Simulation summary

Compound	System	Theory	Remark	Result
amorphous indium gallium zinc oxide with an atomic ratio of In:Ga:Zn = 2:3:1	O atom (neighbours Ga at 1.81 Å (which has 4 O), In at 2.11 Å (5 O), In at 2.18 Å (5 O)), non-defective cell, melt-quench realization 7, spectrum broadened by 1 eV, photon energies calibrated using the experimental ZnO peak	r2SCAN with half a core hole	such values missed their lab check; a learned potential made the glass	O K-edge absorption threshold (taken at a cross-section of 0.25 Mb) 531.97 eV; centroid energy of the O K-edge absorption spectrum between 528 and 548 eV 538.83 eV; energy position of peak 1 of 2 in the O K-edge X-ray absorption near-edge structure 533.7 eV; O K-edge absorption peak energy (2nd of 2 peaks) 538.6 eV
SiH3SiHSiH3 on the Si-terminated PtSi(011) surface (axes b < a < c) with a precoverage of 5.1 F per nm²	A = 1.58 nm²	rev-vdW-DF2	-	shortest interfacial Si–Pt bond, adsorbate Si to surface Pt 2.51 angstrom; r_max(Si–H), adsorbate-internal bonds 1.50 angstrom; longest Si–Si bond in the adsorbed species 2.37 angstrom
Fe_2 cluster on TiN(111) with O at 100% of the next-layer N sites	lowest-lying isomer found, unreacted with the support	r2SCAN+rVV10	this method missed its lab check; an idealized termination	average adatom–adatom binding energy per atom of the cluster, isolated-adatom reference (positive = attractive) -0.20 eV; energy to remove one atom from the cluster as an isolated adatom -0.39 eV; formation energy per atom relative to the bulk metal 2.17 eV; cohesive energy per atom of the adsorbed cluster, including its bonding to the surface, vs. free atoms (positive = bound) 2.72 eV
B3 aluminum phosphide	Bi-on-P substitution (Bi_P), each chemical potential set to the energy per atom of the pure element	rev-vdW-DF2 with HSE06 band edges	not checked against measurements	formation energy ΔEf with the Fermi level at the center of the bandgap 2.31 eV; most stable charge state with the Fermi level at midgap 0.00 e